Calculated properties

Within HISS, CrB-type ScSi (-2% uniaxial strain along [010]) is found to have a volume per atom of 17.6 Å³/atom.
Within SevenNet-l3i5 (machine-learned potential), CoGe2 (I4/mcm) is found to have a volume per atom of 14.3 Å³/atom.
FeIr$_3$ (Fmmm, #69) was studied in MACE-MPA-0 (machine-learned potential), where its volume per atom equals 14.0 Å³/atom.
Cd3HgZn2Te6 (Cm) (+1% biaxial strain in the (100) plane) was studied in HSE06, where its volume per atom equals 33.4 Å³/atom.
Within HSE06, Ni$_4$GeSi (P4/mmm, #123) is found to have a volume per atom of 12.6 Å³/atom.
LiBaInSb2 (I-4m2) was studied in r2SCAN, where its volume per atom equals 30.3 Å³/atom.
Within rSCAN, CsNaLiTaS$_4$ (I-4, #82) is found to have a volume per atom of 27.8 Å³/atom.
Within r2SCAN, TaNbWMo (I4/mmm) (-1% biaxial strain in the (001) plane) is found to have a volume per atom of 16.5 Å³/atom.
Within LDA, GaBr$_2$I (P-1, #2) (at 2 GPa) is found to have a volume per atom of 27.7 Å³/atom.
Sc3Pd2Ni (P4/mmm) was studied in HSE06, where its volume per atom equals 17.2 Å³/atom.
Within SCAN, GaAlN$_2$ (R3m, #160) is found to have a volume per atom of 10.9 Å³/atom.
MgLaPdSi2 (I-4m2) was studied in mBEEF, where its volume per atom equals 19.0 Å³/atom.
Within PET-MAD-S 1.6 (machine-learned potential), Ba$_2$N$_2$F (C2/c, #15) (-1% biaxial strain in the (001) plane) is found to have a volume per atom of 21.0 Å³/atom.
Within MS-B86bl, Zr$_2$PdSb$_3$ (P-4m2, #115) (-1.5% biaxial strain in the (001) plane) is found to have a volume per atom of 21.9 Å³/atom.
Co$_3$AgC (Pm-3m, #221) was studied in HSE06 (remark: doubtful), where its volume per atom equals 11.8 Å³/atom.
AuCuInGaTe$_4$ (I-4, #82) was studied in PBE0, where its volume per atom equals 30.2 Å³/atom.